Calculated properties

amorphous InGaZnO4 of low density (5.24 g/cm³), O atom (bonded to 1 In, 2 Ga and 1 Zn; to 1 In and 2 Ga without the defect; 3.89 Å from the defect) at interstitial H (charge +1; as a hydroxyl; nearest metals Ga at 2.3 Å, Zn at 2.6 Å, Zn at 2.8 Å, Ga at 3.3 Å and In at 3.5 Å) by HSE06 on r2SCAN geometries (remark: such values missed their lab check; a learned potential made the glass) -> ¹⁷O quadrupolar coupling constant C_Q 4.09 MHz